Calculated properties

Ta4NbMn5 (P4/mmm) was studied in r2SCAN, where its rigidity modulus equals 125 GPa, its E-modulus equals 320 GPa, its Poisson's ratio equals 0.29, its crystal density equals 12.8 g cm⁻³, its bulk modulus B equals 250 GPa and its elastic anisotropy (universal index) equals 0.54. Within HSE06, Ca<sub>3</sub>Ce<sub>2</sub>ZrN<sub>6</sub> (C2/m) is found to have a calculated bandgap of 2.2 eV.